Hf4S (space group P2/c, monoclinic) was studied in r²SCAN, where its resistivity times mean free path equals 25.0 10⁻¹⁶ Ω m², its resistivity times mean free path, along the best axis equals 19.5 10⁻¹⁶ Ω m², its resistivity times mean free path, along the worst axis equals 29.4 10⁻¹⁶ Ω m² and its spin polarisation of the current, negative for the minority spin equals 0.00 %.
Within r²SCAN, Fe5Co6Ge (space group Immm, orthorhombic) is found to have a resistivity times mean free path of 14.9 10⁻¹⁶ Ω m², a resistivity times mean free path, along the best axis of 13.2 10⁻¹⁶ Ω m², a resistivity times mean free path, along the worst axis of 18.8 10⁻¹⁶ Ω m² and a spin polarisation of the current, negative for the minority spin of 85 %.
NbTe5 (space group Cmcm, orthorhombic) was studied in r²SCAN, where its resistivity times mean free path equals 28.2 10⁻¹⁶ Ω m², its resistivity times mean free path, along the best axis equals 18.6 10⁻¹⁶ Ω m², its resistivity times mean free path, along the worst axis equals 181.0 10⁻¹⁶ Ω m² and its spin polarisation of the current, negative for the minority spin equals 0.00 %.
Within r²SCAN, HfTiZnN (space group Cmcm, orthorhombic) is found to have a resistivity times mean free path of 16.9 10⁻¹⁶ Ω m², a resistivity times mean free path, along the best axis of 10.3 10⁻¹⁶ Ω m², a resistivity times mean free path, along the worst axis of 29.3 10⁻¹⁶ Ω m² and a spin polarisation of the current, negative for the minority spin of 0.00 %.
MnPd4Au4 (space group I4/mmm, tetragonal) was studied in r²SCAN, where its resistivity times mean free path equals 11.2 10⁻¹⁶ Ω m², its resistivity times mean free path, along the best axis equals 10.7 10⁻¹⁶ Ω m², its resistivity times mean free path, along the worst axis equals 12.3 10⁻¹⁶ Ω m² and its spin polarisation of the current, negative for the minority spin equals 15 %.
Within r²SCAN, CeFe2GeC (space group Cmcm, orthorhombic) is found to have a resistivity times mean free path of 180.7 10⁻¹⁶ Ω m², a resistivity times mean free path, along the best axis of 138.6 10⁻¹⁶ Ω m², a resistivity times mean free path, along the worst axis of 310.9 10⁻¹⁶ Ω m² and a spin polarisation of the current, negative for the minority spin of 0.00 %.
Within r²SCAN, TaGa2 (space group Pnma) is found to have a resistivity times mean free path of 23.3 10⁻¹⁶ Ω m², a resistivity times mean free path, along the best axis of 21.5 10⁻¹⁶ Ω m², a resistivity times mean free path, along the worst axis of 27.9 10⁻¹⁶ Ω m² and a spin polarisation of the current, negative for the minority spin of 0.00 %.
Within r²SCAN+rVV10, Ru5Ir (space group P-62m) is found to have a resistivity times mean free path of 5.6 10⁻¹⁶ Ω m², a resistivity times mean free path, along the best axis of 4.6 10⁻¹⁶ Ω m², a resistivity times mean free path, along the worst axis of 6.2 10⁻¹⁶ Ω m² and a spin polarisation of the current, negative for the minority spin of 0.00 %.